Calculated properties

orthorhombic Pd2YSi (Pnma, orthorhombic), (100) slab, 3.6 Å thick film / r²SCAN+SOC / E_vac − E_F: 3.95 eV
cubic Pd13Te3 (Fd-3m, cubic) / r²SCAN+SOC (remark: doubtful: it includes the strain energy of another functional's geometry) / E_f: -0.21 eV/atom
orthorhombic AlSc3YN5 (Imm2, orthorhombic) / PBEsol / average volume per atom: 11.4 Å^3/atom
NiTi2, (101) film, film thickness ~14 Å, {310}-oriented with respect to the parent cubic axes / LDA / density of electronic states g(E) within roughly 0.2 eV on either side of the Fermi level: 0.973 states/eV per atom
orthorhombic InZn5Zr6 (Immm, orthorhombic), (001) slab, 13.1 Å thick film / r2SCAN / E_vac − E_F: 3.96 eV
triclinic ordered GaP0.875As0.125 (P1, triclinic), neutral V_Ga (site 5 of 8), supercell size: 32 atoms / GAM (remark: doubtful: the moment doesn't fit the electron count, so bands are partly filled on this k-mesh) / theoretical largest gap near E_F: 1.553 eV / theoretical E_LUMO − E_HOMO: 0.000 eV
trigonal PbCoRuO6 (P312, trigonal), neutral He_i, supercell size: 27 atoms / HISS / total spin magnetic moment of the cell: 5.003 μB / maximum site-projected spin moment: 1.337 μB
trigonal AsP (P3m1, trigonal), neutral V_As, in the arsenic-rich limit, using a cell of 36 atoms / r²SCAN+D3(BJ) / formation energy E_f: 2.23 eV
hexagonal GaPdLa (P-62m, hexagonal) / r2SCAN / average volume per atom: 21.7 Å^3/atom
monoclinic Ta2TiSe4 (C2/m, monoclinic), (010) slab, 8.5 Å thick film / HISS / magnetic moment per atom: 0.23 μ_B/atom
rhombohedral Al3CuNi3 (R3m, rhombohedral), (11-20) slab, 4.0 Å thick film / PBEsol / magnetic moment per atom: 0.19 μ_B/atom
Li2PbGeCl6 (R3), neutral Ge-on-Cl antisite (site 2 of 2), 40-atom cell / HSE06 / theoretical largest gap near E_F: 1.596 eV / theoretical E_LUMO − E_HOMO: 1.594 eV / total spin magnetic moment of the cell: 1 μB / maximum site-projected spin moment: 0.288 μB